DFT results

Within DFT (PBE), In2GaP2As (space group Imm2) is found to have a volume of 26 Å³/atom.
Within rigid-ion Morse (force field), ordered Ba0.5Sr0.5ZrO3 (space group P4/mmm) (-2% biaxial strain in the (001) plane) is found to have a volume of 14 Å³/atom.